Calculated properties

ordered Ge<sub>0.125</sub>Si<sub>0.875</sub> in R3, no. 146, neutral germanium self-interstitial (Ge<sub>i</sub>), 32-atom cell, Si-rich growth conditions by PET-MAD-S 1.6 (machine-learned potential) -> defect formation energy 1.67 eV
niobium mononitride in I4<sub>1</sub>md, no. 109, neutral missing niobium atom (v<sub>Nb</sub>), 36-atom cell, N-rich growth conditions by MACE-MPA-0 (machine-learned potential) -> defect formation energy 0.10 eV
CoNi<sub>3</sub>Si<sub>8</sub> (cobalt nickel silicide) in Pm-3m, no. 221, neutral antisite silicon on the nickel sublattice (Si<sub>Ni</sub>), 24-atom simulation cell, with respect to the elemental phases by MS2 (remark: doubtful: it includes the strain energy of another functional's geometry) -> defect formation energy 3.52 eV
In<sub>5</sub>P<sub>2</sub>As<sub>2</sub>Sb in Cm, no. 8, neutral antisite phosphorus on the arsenic sublattice (P<sub>As</sub>) (site 2 of 2), 30-atom simulation cell, with respect to the elemental phases by LDA -> defect formation energy 0.01 eV
tungsten mononitride in P6<sub>3</sub>mc, no. 186, neutral missing tungsten atom (v<sub>W</sub>), 36-atom cell, N-rich growth conditions by GGA-PBE -> defect formation energy 1.64 eV
Na<sub>7</sub>Al<sub>3</sub>O<sub>8</sub> (sodium aluminum oxide) in P-1, no. 2, neutral missing aluminum atom (v<sub>Al</sub>) (site 1 of 3), 36-atom simulation cell, with respect to the elemental phases by r2SCAN+rVV10 (remark: doubtful: it includes the strain energy of another functional's geometry) -> defect formation energy 12.37 eV
ordered Ge<sub>0.4</sub>Sn<sub>0.6</sub> in C2/m, no. 12, neutral antisite germanium on the tin sublattice (Ge<sub>Sn</sub>) (next to 3 Ge and 1 Sn), 30-atom cell, Sn-rich growth conditions by GGA-PBE -> defect formation energy 0.12 eV
Nb<sub>4</sub>Ta<sub>2</sub>AsP<sub>5</sub> in Cm, no. 8, neutral arsenic self-interstitial (As<sub>i</sub>), 36-atom simulation cell, with respect to the elemental phases by optB86b-vdW (remark: doubtful: it includes the strain energy of another functional's geometry) -> defect formation energy 4.56 eV